one additional B atom incorporated in an amorphous TaN matrix, in one cell, at the highest saddle of the easiest endless path, with nearby atoms N 2.03, Ta 2.08, Ta 2.13, Ta 2.26, Ta 2.27, Ta 2.28, Ta 2.53 Å away, without zero-point energy
functional: DFT-r2SCAN
remark: not checked against measurements; for H in metallic glasses such barriers are mostly above the measured ones; a learned potential made the glass
activation energy of permeation (per atom, from α-rhombohedral B): 2.98 eV

an extra Cl atom in amorphous Ir45Ta55, mean over cells, without zero-point energy
functional: DFT-r2SCAN
remark: not checked against measurements; an unconverged hop may be higher; for H in metallic glasses such barriers are mostly above the measured ones; a learned potential made the glass
activation energy of permeation (per atom, from Cl2 gas): 3.46 eV

an extra H atom in amorphous W36Si14N50, in one cell, at the highest saddle of the easiest endless path, with nearby atoms W 1.68, N 1.89, N 2.15 Å away, without zero-point energy
functional: RPBE on rescaled r²SCAN geometries
remark: not checked against measurements; for H in metallic glasses such barriers are mostly above the measured ones; a learned potential made the glass
activation energy of permeation (per atom, from H2 gas): 1.27 eV

one additional N atom incorporated in an amorphous Ta50Si20N30 matrix, single periodic cell, highest barrier point of the easiest cell-spanning diffusion path, surrounded by Si at 1.76 Å, Ta at 2.04 Å, Ta at 2.13 Å, static energies without ZPE
functional: PBEsol on rescaled r²SCAN geometries
remark: not checked against measurements; exchange with the host's own atoms wasn't searched, and may be easier; for H in metallic glasses such barriers are mostly above the measured ones; a learned potential made the glass
activation energy of permeation (per atom, from N2 gas): 0.37 eV
activation energy of diffusion: 1.47 eV